ordered W0.5Mo0.5Ge0.5Si1.5 [Amm2] | PBE | bulk modulus K: 200 GPa
Y3ScHfZrO10 [Cm] | r2SCAN | avg. distance from Y to its 6 NNs: 2.263 Å | avg. distance from Sc to its 6 NNs: 2.172 Å
ZrSSe, nanosheet | HSE03 | electron affinity (EA): 5.07 eV
ordered In0.5Ga0.5S [R3m], nanosheet, 1 monolayer | LDA (remark: doubtful) | E_vac − E_VBM: 6.71 eV
CuPt-ordered InAs0.5Sb0.5(11-20), slab thickness = 6.7 Å | WC | E_surf: 0.50 J m-2
Ge5SiN8 [R-3m], Bi substituting for Ge (4-fold site), 1 in 10 | MACE-MPA-0 (machine-learned potential) | substitution energy: 3.09 eV
titanium niobium silicide TiNbSi4 [F222], (110) surface, slab thickness = 8.3 Å | SevenNet-l3i5 (machine-learned potential) | E_surf: 2.33 J m-2
PbMgSeTe(11-20) [R3m], slab thickness = 4.3 Å | r2SCAN (remark: doubtful: it includes the strain energy of another functional's geometry) | E_surf: 0.22 J m-2